Calculations on gaseous BBr3(OMe2) (name: tribromo(dimethyl ether)boron) with G0W0@ωB97X-D3(BJ)//ωB97X-D3(BJ) yield a binding energy of occupied level 1, counted from the highest, with levels of like energy grouped of 9.6 eV, a binding energy of occupied level 2, counted from the highest, with levels of like energy grouped of 10.0 eV, a binding energy of occupied level 3, counted from the highest, with levels of like energy grouped of 10.6 eV, a binding energy of occupied level 4, counted from the highest, with levels of like energy grouped of 11.0 eV, a binding energy of occupied level 5, counted from the highest, with levels of like energy grouped of 12.3 eV and a binding energy of occupied level 6, counted from the highest, with levels of like energy grouped of 12.8 eV. With G0W0@ωB97X-D3(BJ)//ωB97X-D3(BJ), we obtain for gaseous RuBr2(CO)4 (name: dibromotetracarbonylruthenium) (remark: not checked against measurements) a binding energy of occupied level 1, counted from the highest, with levels of like energy grouped of 9.3 eV, a binding energy of occupied level 2, counted from the highest, with levels of like energy grouped of 9.4 eV, a binding energy of occupied level 3, counted from the highest, with levels of like energy grouped of 9.4 eV, a binding energy of occupied level 4, counted from the highest, with levels of like energy grouped of 9.6 eV, a binding energy of occupied level 5, counted from the highest, with levels of like energy grouped of 11.1 eV and a binding energy of occupied level 6, counted from the highest, with levels of like energy grouped of 11.4 eV. Calculations on gaseous GaCl3(PMe3) (name: trichloro(trimethylphosphine)gallium) with G0W0@ωB97X-D3(BJ)//ωB97X-D3(BJ) yield a binding energy of occupied level 1, counted from the highest, with levels of like energy grouped of 10.2 eV. With G0W0@ωB97X-D3(BJ)//ωB97X-D3(BJ), we obtain for gaseous AsH2Me (name: methylarsine) a binding energy of occupied level 1, counted from the highest, with levels of like energy grouped of 9.7 eV, a binding energy of occupied level 2, counted from the highest, with levels of like energy grouped of 12.0 eV, a binding energy of occupied level 3, counted from the highest, with levels of like energy grouped of 12.5 eV, a binding energy of occupied level 4, counted from the highest, with levels of like energy grouped of 14.8 eV and a binding energy of occupied level 5, counted from the highest, with levels of like energy grouped of 19.5 eV. With G0W0@ωB97X-D3(BJ)//ωB97X-D3(BJ), we obtain for gaseous Zn(NHMe)2 (name: bis(methylamido)zinc) a binding energy of occupied level 1, counted from the highest, with levels of like energy grouped of 8.4 eV. Calculations on gaseous AgS (name: silver monosulfide) with G0W0@ωB97X-D3(BJ)//ωB97X-D3(BJ) (remark: not checked against measurements) yield a binding energy of occupied level 1, counted from the highest, with levels of like energy grouped of 8.3 eV, a binding energy of occupied level 2, counted from the highest, with levels of like energy grouped of 8.8 eV, a binding energy of occupied level 3, counted from the highest, with levels of like energy grouped of 9.2 eV, a binding energy of occupied level 4, counted from the highest, with levels of like energy grouped of 9.5 eV, a binding energy of occupied level 5, counted from the highest, with levels of like energy grouped of 10.0 eV and a binding energy of occupied level 6, counted from the highest, with levels of like energy grouped of 13.1 eV. Calculations on gaseous Ga(SiCl3)Cl2 (name: dichloro(trichlorosilyl)gallium) with G0W0@ωB97X-D3(BJ)//ωB97X-D3(BJ) yield a binding energy of occupied level 1, counted from the highest, with levels of like energy grouped of 10.8 eV. With G0W0@ωB97X-D3(BJ)//ωB97X-D3(BJ), we obtain for gaseous CHF2CN (name: difluoroacetonitrile) a binding energy of occupied level 1, counted from the highest, with levels of like energy grouped of 13.9 eV, a binding energy of occupied level 2, counted from the highest, with levels of like energy grouped of 14.2 eV, a binding energy of occupied level 3, counted from the highest, with levels of like energy grouped of 15.2 eV, a binding energy of occupied level 4, counted from the highest, with levels of like energy grouped of 16.2 eV and a binding energy of occupied level 5, counted from the highest, with levels of like energy grouped of 16.9 eV. With G0W0@ωB97X-D3(BJ)//ωB97X-D3(BJ), we obtain for gaseous Zr(NMe2)2(OH)2 (name: bis(dimethylamido)dihydroxozirconium) (remark: not checked against measurements) a binding energy of occupied level 1, counted from the highest, with levels of like energy grouped of 8.0 eV, a binding energy of occupied level 2, counted from the highest, with levels of like energy grouped of 8.3 eV, a binding energy of occupied level 3, counted from the highest, with levels of like energy grouped of 10.6 eV, a binding energy of occupied level 4, counted from the highest, with levels of like energy grouped of 10.8 eV, a binding energy of occupied level 5, counted from the highest, with levels of like energy grouped of 11.1 eV and a binding energy of occupied level 6, counted from the highest, with levels of like energy grouped of 11.5 eV. Calculations on gaseous MoCp(OH) (name: (cyclopentadienyl)(hydroxo)molybdenum) with G0W0@ωB97X-D3(BJ)//ωB97X-D3(BJ) (remark: not checked against measurements) yield a binding energy of occupied level 1, counted from the highest, with levels of like energy grouped of 6.0 eV, a binding energy of occupied level 2, counted from the highest, with levels of like energy grouped of 6.8 eV, a binding energy of occupied level 3, counted from the highest, with levels of like energy grouped of 6.9 eV, a binding energy of occupied level 4, counted from the highest, with levels of like energy grouped of 7.2 eV, a binding energy of occupied level 5, counted from the highest, with levels of like energy grouped of 9.5 eV and a binding energy of occupied level 6, counted from the highest, with levels of like energy grouped of 11.7 eV. With G0W0@ωB97X-D3(BJ)//ωB97X-D3(BJ), we obtain for gaseous Ni(allyl)(hfac) (name: (allyl)(hexafluoroacetylacetonato)nickel) (remark: not checked against measurements) a binding energy of occupied level 1, counted from the highest, with levels of like energy grouped of 8.6 eV, a binding energy of occupied level 2, counted from the highest, with levels of like energy grouped of 8.8 eV, a binding energy of occupied level 3, counted from the highest, with levels of like energy grouped of 9.0 eV, a binding energy of occupied level 4, counted from the highest, with levels of like energy grouped of 9.5 eV, a binding energy of occupied level 5, counted from the highest, with levels of like energy grouped of 9.6 eV and a binding energy of occupied level 6, counted from the highest, with levels of like energy grouped of 9.6 eV. With G0W0@ωB97X-D3(BJ)//ωB97X-D3(BJ), we obtain for gaseous GaMe2(OCH2CF3) (name: dimethyl(2,2,2-trifluoroethoxo)gallium) a binding energy of occupied level 1, counted from the highest, with levels of like energy grouped of 10.3 eV. Calculations on gaseous [AlBr3]2 (name: aluminium tribromide dimer) with G0W0@ωB97X-D3(BJ)//ωB97X-D3(BJ) yield a binding energy of occupied level 1, counted from the highest, with levels of like energy grouped of 10.9 eV. Calculations on gaseous Ta(NH2)4 (name: tetraamidotantalum) with G0W0@ωB97X-D3(BJ)//ωB97X-D3(BJ) (remark: not checked against measurements) yield a binding energy of occupied level 1, counted from the highest, with levels of like energy grouped of 5.4 eV, a binding energy of occupied level 2, counted from the highest, with levels of like energy grouped of 9.1 eV, a binding energy of occupied level 3, counted from the highest, with levels of like energy grouped of 9.6 eV, a binding energy of occupied level 4, counted from the highest, with levels of like energy grouped of 10.3 eV, a binding energy of occupied level 5, counted from the highest, with levels of like energy grouped of 12.6 eV and a binding energy of occupied level 6, counted from the highest, with levels of like energy grouped of 12.9 eV. Calculations on gaseous Ni(OH)(hfac) (name: (hexafluoroacetylacetonato)(hydroxo)nickel) with G0W0@ωB97X-D3(BJ)//ωB97X-D3(BJ) (remark: not checked against measurements) yield a binding energy of occupied level 1, counted from the highest, with levels of like energy grouped of 10.3 eV, a binding energy of occupied level 2, counted from the highest, with levels of like energy grouped of 10.4 eV, a binding energy of occupied level 3, counted from the highest, with levels of like energy grouped of 10.6 eV, a binding energy of occupied level 4, counted from the highest, with levels of like energy grouped of 11.3 eV, a binding energy of occupied level 5, counted from the highest, with levels of like energy grouped of 11.4 eV and a binding energy of occupied level 6, counted from the highest, with levels of like energy grouped of 11.4 eV. With G0W0@ωB97X-D3(BJ)//ωB97X-D3(BJ), we obtain for gaseous SeMe(OtBu) (name: (tert-butoxo)(methyl)selenium) a binding energy of occupied level 1, counted from the highest, with levels of like energy grouped of 8.3 eV, a binding energy of occupied level 2, counted from the highest, with levels of like energy grouped of 9.9 eV, a binding energy of occupied level 3, counted from the highest, with levels of like energy grouped of 11.1 eV, a binding energy of occupied level 4, counted from the highest, with levels of like energy grouped of 12.0 eV, a binding energy of occupied level 5, counted from the highest, with levels of like energy grouped of 12.8 eV and a binding energy of occupied level 6, counted from the highest, with levels of like energy grouped of 13.2 eV. With G0W0@ωB97X-D3(BJ)//ωB97X-D3(BJ), we obtain for gaseous Ga(CF3)3 (name: tris(trifluoromethyl)gallium) a binding energy of occupied level 1, counted from the highest, with levels of like energy grouped of 12.1 eV. Calculations on gaseous AlH(NHMe) (name: hydrido(methylamido)aluminium) with G0W0@ωB97X-D3(BJ)//ωB97X-D3(BJ) (remark: not checked against measurements) yield a binding energy of occupied level 1, counted from the highest, with levels of like energy grouped of 7.9 eV, a binding energy of occupied level 2, counted from the highest, with levels of like energy grouped of 9.3 eV, a binding energy of occupied level 3, counted from the highest, with levels of like energy grouped of 11.5 eV, a binding energy of occupied level 4, counted from the highest, with levels of like energy grouped of 12.0 eV, a binding energy of occupied level 5, counted from the highest, with levels of like energy grouped of 13.1 eV and a binding energy of occupied level 6, counted from the highest, with levels of like energy grouped of 13.4 eV. With G0W0@ωB97X-D3(BJ)//ωB97X-D3(BJ), we obtain for gaseous WOCl2 (name: dichlorooxotungsten) (remark: not checked against measurements; a ground state's spin is unsure) a binding energy of occupied level 1, counted from the highest, with levels of like energy grouped of 8.9 eV, a binding energy of occupied level 2, counted from the highest, with levels of like energy grouped of 10.0 eV, a binding energy of occupied level 3, counted from the highest, with levels of like energy grouped of 12.3 eV, a binding energy of occupied level 4, counted from the highest, with levels of like energy grouped of 12.5 eV, a binding energy of occupied level 5, counted from the highest, with levels of like energy grouped of 12.6 eV and a binding energy of occupied level 6, counted from the highest, with levels of like energy grouped of 12.7 eV. Calculations on gaseous Hf(iPr)(NMe2)3 (name: tris(dimethylamido)(isopropyl)hafnium) with G0W0@ωB97X-D3(BJ)//ωB97X-D3(BJ) (remark: not checked against measurements) yield a binding energy of occupied level 1, counted from the highest, with levels of like energy grouped of 7.9 eV, a binding energy of occupied level 2, counted from the highest, with levels of like energy grouped of 8.4 eV, a binding energy of occupied level 3, counted from the highest, with levels of like energy grouped of 11.0 eV, a binding energy of occupied level 4, counted from the highest, with levels of like energy grouped of 11.0 eV, a binding energy of occupied level 5, counted from the highest, with levels of like energy grouped of 11.3 eV and a binding energy of occupied level 6, counted from the highest, with levels of like energy grouped of 11.4 eV. With G0W0@ωB97X-D3(BJ)//ωB97X-D3(BJ), we obtain for gaseous Sn(SH)3 (name: tris(sulfanyl)tin) (remark: not checked against measurements) a binding energy of occupied level 1, counted from the highest, with levels of like energy grouped of 8.3 eV, a binding energy of occupied level 2, counted from the highest, with levels of like energy grouped of 9.8 eV, a binding energy of occupied level 3, counted from the highest, with levels of like energy grouped of 10.0 eV, a binding energy of occupied level 4, counted from the highest, with levels of like energy grouped of 10.3 eV, a binding energy of occupied level 5, counted from the highest, with levels of like energy grouped of 10.7 eV and a binding energy of occupied level 6, counted from the highest, with levels of like energy grouped of 11.1 eV. Calculations on gaseous NiBr (name: nickel monobromide) with G0W0@ωB97X-D3(BJ)//ωB97X-D3(BJ) (remark: not checked against measurements) yield a binding energy of occupied level 1, counted from the highest, with levels of like energy grouped of 9.0 eV, a binding energy of occupied level 2, counted from the highest, with levels of like energy grouped of 9.0 eV, a binding energy of occupied level 3, counted from the highest, with levels of like energy grouped of 9.1 eV, a binding energy of occupied level 4, counted from the highest, with levels of like energy grouped of 9.4 eV, a binding energy of occupied level 5, counted from the highest, with levels of like energy grouped of 9.7 eV and a binding energy of occupied level 6, counted from the highest, with levels of like energy grouped of 10.7 eV. With G0W0@ωB97X-D3(BJ)//ωB97X-D3(BJ), we obtain for gaseous Mg(tBu)Cl (name: (tert-butyl)chloromagnesium) a binding energy of occupied level 1, counted from the highest, with levels of like energy grouped of 8.6 eV. Calculations on gaseous CF3OCF3 (name: bis(trifluoromethyl) ether) with G0W0@ωB97X-D3(BJ)//ωB97X-D3(BJ) yield a binding energy of occupied level 1, counted from the highest, with levels of like energy grouped of 14.5 eV, a binding energy of occupied level 2, counted from the highest, with levels of like energy grouped of 15.6 eV, a binding energy of occupied level 3, counted from the highest, with levels of like energy grouped of 16.2 eV, a binding energy of occupied level 4, counted from the highest, with levels of like energy grouped of 16.6 eV, a binding energy of occupied level 5, counted from the highest, with levels of like energy grouped of 17.2 eV and a binding energy of occupied level 6, counted from the highest, with levels of like energy grouped of 18.0 eV. Calculations on gaseous SbOBr (name: bromooxoantimony) with G0W0@ωB97X-D3(BJ)//ωB97X-D3(BJ) yield a binding energy of occupied level 1, counted from the highest, with levels of like energy grouped of 10.2 eV. With G0W0@ωB97X-D3(BJ)//ωB97X-D3(BJ), we obtain for gaseous WF2Cl3 (name: trichlorodifluorotungsten) (remark: not checked against measurements) a binding energy of occupied level 1, counted from the highest, with levels of like energy grouped of 9.2 eV, a binding energy of occupied level 2, counted from the highest, with levels of like energy grouped of 11.6 eV, a binding energy of occupied level 3, counted from the highest, with levels of like energy grouped of 12.0 eV, a binding energy of occupied level 4, counted from the highest, with levels of like energy grouped of 12.2 eV, a binding energy of occupied level 5, counted from the highest, with levels of like energy grouped of 12.4 eV and a binding energy of occupied level 6, counted from the highest, with levels of like energy grouped of 12.6 eV. Calculations on gaseous GeH2Ph (name: dihydrido(phenyl)germanium) with G0W0@ωB97X-D3(BJ)//ωB97X-D3(BJ) (remark: not checked against measurements) yield a binding energy of occupied level 1, counted from the highest, with levels of like energy grouped of 7.7 eV, a binding energy of occupied level 2, counted from the highest, with levels of like energy grouped of 9.4 eV, a binding energy of occupied level 3, counted from the highest, with levels of like energy grouped of 9.8 eV, a binding energy of occupied level 4, counted from the highest, with levels of like energy grouped of 11.1 eV, a binding energy of occupied level 5, counted from the highest, with levels of like energy grouped of 11.9 eV and a binding energy of occupied level 6, counted from the highest, with levels of like energy grouped of 12.2 eV. With G0W0@ωB97X-D3(BJ)//ωB97X-D3(BJ), we obtain for gaseous SiH3O (name: siloxy radical) (remark: not checked against measurements) a binding energy of occupied level 1, counted from the highest, with levels of like energy grouped of 11.8 eV, a binding energy of occupied level 2, counted from the highest, with levels of like energy grouped of 12.4 eV, a binding energy of occupied level 3, counted from the highest, with levels of like energy grouped of 13.0 eV, a binding energy of occupied level 4, counted from the highest, with levels of like energy grouped of 13.4 eV, a binding energy of occupied level 5, counted from the highest, with levels of like energy grouped of 13.9 eV and a binding energy of occupied level 6, counted from the highest, with levels of like energy grouped of 14.0 eV. With G0W0@ωB97X-D3(BJ)//ωB97X-D3(BJ), we obtain for gaseous ZnMe(iBu) (name: isobutyl(methyl)zinc) a binding energy of occupied level 1, counted from the highest, with levels of like energy grouped of 9.0 eV.